Simulation summary

(11-1)-oriented Na3BSe3 surface [#15] / r²SCAN / surface energy γ: 0.23 J/m2
(11-20)-oriented CuBiTe2 surface [#156] / r²SCAN / surface energy γ: 0.29 J/m2
(111)-oriented Ag3Mn surface [#221] / r²SCAN / surface energy γ: 0.99 J/m2
(11-20)-oriented GaNaGeAs2 surface [#160] / r²SCAN+rVV10 / surface energy γ: 0.96 J/m2
(001)-oriented Pb4BaSe5 surface [#87] / r²SCAN+rVV10 / surface energy γ: 0.33 J/m2
(0001)-oriented MgOHBr surface [#164] / r²SCAN+rVV10 / surface energy γ: 0.11 J/m2
(121)-oriented BiInCs3As surface [#46] / r²SCAN+rVV10 / surface energy γ: 0.27 J/m2
(101)-oriented BiNaSe2 surface [#141] / r²SCAN+rVV10 / surface energy γ: 0.41 J/m2
(210)-oriented Bi2Ge2O7 surface [#227] / r²SCAN / surface energy γ: 0.65 J/m2
(110)-oriented hexagonal tungsten bronze-type AlF3 surface / r²SCAN / surface energy γ: 0.69 J/m2
Co2Pd3 [R-3m], (0001) surface / r²SCAN / surface energy γ: 1.37 J/m2
(10-10)-oriented S surface [#154] / r²SCAN+rVV10 / surface energy γ: 0.16 J/m2
In4AlN5 [Cmc21], (110) surface / r²SCAN+rVV10 / surface energy γ: 1.83 J/m2
(100)-oriented TaCdBa2O6 surface [#225] / r²SCAN+rVV10 / surface energy γ: 1.32 J/m2
(0001)-oriented SnP2Se3S3 surface [#146] / r²SCAN+rVV10 / surface energy γ: 0.14 J/m2
(0001)-oriented La2BaSi2S2 surface [#166] / r²SCAN / surface energy γ: 0.95 J/m2
(20-1)-oriented Sr2Ba2AsPH2 surface [#4] / r²SCAN+rVV10 / surface energy γ: 0.66 J/m2
(100)-oriented Ti3Mg2O8 surface [#1] / r²SCAN / surface energy γ: 1.39 J/m2
Y3ZrN4 [Cmmm], (010) surface / r²SCAN / surface energy γ: 1.25 J/m2
(110)-oriented V2O5 surface [#40] / r²SCAN / surface energy γ: 0.31 J/m2
(0001)-oriented Li3BO surface [#166] / r²SCAN / surface energy γ: 0.17 J/m2
(100)-oriented CdAu6Y2 surface [#69] / r²SCAN / surface energy γ: 0.91 J/m2
(001)-oriented Pd3SeS2 surface [#131] / r²SCAN+rVV10 / surface energy γ: 0.93 J/m2
(001)-oriented AlW surface [#129] / GGA-PBEsol / surface energy γ: 1.40 J/m2